First-principles data

crystal; space group; theory; result
Fr2Rb2OAt2; I4/mmm; r²SCAN+rVV10 shifted to the HSE06 gap; "static refractive index n(0) 1.82; high-frequency relative permittivity 3.32; index of refraction n for 589 nm light 1.90; long-wavelength birefringence 0.098; double refraction for 589 nm light 0.177; absorption threshold for vertical transitions at α = 1 μm⁻¹ 1.98 eV"
Cs3Pb2SnCl9; P-3m1; r²SCAN shifted to the HSE06 gap + SOC; "static refractive index n(0) 2.09; high-frequency relative permittivity 4.37; index of refraction n for 589 nm light 2.29; long-wavelength birefringence 0.000; double refraction for 589 nm light 0.006; absorption threshold for vertical transitions at α = 1 μm⁻¹ 1.27 eV"
Pb3BaBr4F4; P4mm, no. 99; r²SCAN shifted to the HSE06 gap + SOC; "static refractive index n(0) 2.13; high-frequency relative permittivity 4.53; index of refraction n for 589 nm light 2.22; long-wavelength birefringence 0.124; double refraction for 589 nm light 0.151; reciprocal dispersive power 16"
RbFrTe5; Cm, no. 8; r²SCAN+rVV10 shifted to the HSE06 gap; "static refractive index n(0) 3.32; high-frequency relative permittivity 11.0; index of refraction n for 589 nm light 3.98; long-wavelength birefringence 0.610; double refraction for 589 nm light 2.926; absorption threshold for vertical transitions at α = 1 μm⁻¹ 1.25 eV"